C₆H₁₄O₉ in C2/c was studied in r2SCAN+rVV10, where its average Bader volume of C equals 7.0 Å³, its average Bader volume of H equals 4.1 Å³ and its average Bader volume of O equals 13.8 Å³.